Computed values

## (101) face of alpha-cristobalite SiO$_{2}$ carrying 4.9 hydroxyls per square nanometre as single silanols, surface O atom (bonded to Si, and to V of the adsorbate; 0.3 Å below the adsorbate-free surface's top heavy atom) beside the adsorbed product of the step O-VCl3* + H2O → O-VCl2(OH)* + HCl (earlier: VCl4 binds at O-H and loses Cl as HCl), surface coverage 0.61 nm⁻²
r2SCAN+rVV10 results
remark: the product may have lower forms
d(O–Si): 1.63 Å
surface–adsorbate O–V bond length: 1.76 Å